hexagonal La2O3
functional: DFT (r2SCAN)
C11: 212 GPa
C12: 127 GPa
C13: 85.2 GPa
C33: 134 GPa
C44: 63.8 GPa
C14: 31.2 GPa

C3H5ClCu2N4S (C2/c)
functional: r2SCAN+rVV10
C44: 9.3 GPa
C55: 17.5 GPa
C66: 15.6 GPa
C15: -3.3 GPa
C25: -5.5 GPa
C35: 8.2 GPa

Sc2Pd2Zn3 (C2/m)
functional: DFT (r2SCAN)
C11: 152 GPa
C12: 83.8 GPa
C13: 75.0 GPa
C22: 169 GPa
C23: 102 GPa
C33: 150 GPa

ordered Sr0.5Ca0.5Sn3 (P4/mmm)
functional: DFT (r2SCAN)
C11: 77.0 GPa
C12: 32.1 GPa
C13: 32.5 GPa
C33: 77.1 GPa
C44: 28.9 GPa
C66: 29.2 GPa

Sc5Al (Cmmm)
functional: DFT (r2SCAN)
C11: 95.8 GPa
C12: 43.7 GPa
C13: 46.7 GPa
C22: 101 GPa
C23: 45.6 GPa
C33: 93.1 GPa

C14H12CdO8S (P2/c)
functional: r2SCAN+rVV10
C44: 6.8 GPa
C55: 13.0 GPa
C66: 3.7 GPa
C15: -5.7 GPa
C25: 1.7 GPa
C35: -9.2 GPa

Ba8SrB6N12 (Pm-3m)
functional: DFT (r2SCAN)
C11: 125 GPa
C12: 39.4 GPa
C44: 22.0 GPa

PtTe (Cmcm)
functional: DFT (r2SCAN)
C44: 66.1 GPa
C55: 36.4 GPa
C66: 18.8 GPa

C6H2O2N2Cl2 (P-1)
functional: r2SCAN+rVV10
C44: 9.5 GPa
C55: 5.8 GPa
C66: 9.0 GPa
C14: -1.3 GPa
C15: 1.9 GPa
C16: 0.2 GPa

Ni2AuGe4 (R-3m)
functional: DFT (r2SCAN)
C11: 177 GPa
C12: 103 GPa
C13: 74.8 GPa
C33: 238 GPa
C44: 30.7 GPa
C14: -8.0 GPa

La8Au2Zn (C2/m)
functional: DFT (r2SCAN)
C44: 22.9 GPa
C55: 12.7 GPa
C66: 20.2 GPa
C15: -1.4 GPa
C25: -3.2 GPa
C35: -1.9 GPa

MnNiSb4 (P2/m)
functional: DFT (r2SCAN)
C11: 105 GPa
C12: 66.0 GPa
C13: 45.0 GPa
C22: 77.4 GPa
C23: 30.1 GPa
C33: 152 GPa